DFT results

crystal	case	theory	remark	adsorbate-induced vacuum level shift relative to the adsorbate-free surface [eV]
α-cristobalite SiO₂(101) with 4.9 Q³ silanols/nm²	adsorbed product of the step O-Si(SiCl3)Cl2* + H2O → O-Si(SiCl3)Cl(OH)* + HCl (earlier: Si2Cl6 binds at O-H and loses Cl as HCl; SiCl3 = trichlorosilyl), coverage 0.61 × 10¹⁴ cm⁻²	r2SCAN on r2SCAN+rVV10 geometries	the product may have lower forms	-0.05